{"formula": "PbS2Se2Zn3", "sg": "No. 6", "xc": "hybrid DFT (HSE06)", "calculated band gap [eV]": 1.8}
{"formula": "Hg3SSeTe", "sg": "No. 4", "xc": "DFT (r2SCAN)", "density [g/cm³]": 7.713, "mean distance to the nearest neighbour [Å]": 2.634, "lattice constant a [Å]": 7.603, "lattice constant b [Å]": 7.213, "lattice constant c [Å]": 7.604, "β of the conventional cell [°]": 119.8}
{"formula": "HfZr3Pd2", "sg": "P4mm", "case": "at 4 GPa", "xc": "MS-B86bl", "density of states within about 0.2 eV of the Fermi level [states/eV per atom]": 0.645}
{"formula": "rock-salt CHf", "case": "+1% (111) biaxial strain", "xc": "SG4", "density of states within about 0.2 eV of the Fermi level [states/eV per atom]": 0.144, "energy relative to the unstrained cell [meV/atom]": 4.054, "mean in-plane stress, positive in tension [GPa]": 5.356}
{"formula": "Ir2LaNb2", "sg": "No. 69", "xc": "hybrid DFT (HSE06)", "density of states within about 0.4 eV of the Fermi level [states/eV per atom]": 0.504, "highest zone-centre vibration of the computed cell [cm⁻¹]": 288.7}
{"formula": "AlGeP", "sg": "No. 156", "xc": "DFT (PBEsol)", "transverse speed of sound in a polycrystal [km/s]": 3.718, "elastic Debye temperature [K]": 443.5}
{"formula": "Ba2SrCdS4", "sg": "Cmmm", "xc": "PET-OMat-S (machine-learned potential)", "remark": "without LO-TO splitting", "top optical phonon [cm-1]": 258}
{"formula": "PdPtZnZr", "sg": "No. 216", "xc": "DFT (PBEsol)", "resistivity times mean free path, ρλ (mean over directions) [10⁻¹⁶ Ω m²]": 10.65}
{"formula": "Al2La4O", "sg": "No. 139", "xc": "hybrid DFT (HSE06)", "density of states within about 0.2 eV of the Fermi level [states/eV per atom]": 0.512, "shear modulus (Hill average) [GPa]": 26.29, "Young's modulus (Hill average) [GPa]": 68.15, "elastic constant C11 [GPa]": 116.5, "elastic constant C12 [GPa]": 38.06, "elastic constant C13 [GPa]": 33.55}
{"formula": "In3O6Y", "sg": "No. 146", "xc": "hybrid DFT (HSE06)", "energy of formation [eV/atom]": -2.1}
{"formula": "Rh4GaAlSn2", "sg": "Pmmm", "xc": "HSE12s", "remark": "without LO-TO splitting", "top optical phonon [cm-1]": 286}
{"formula": "C3VZr2", "sg": "No. 164", "xc": "WC", "energy of formation [eV/atom]": -0.7}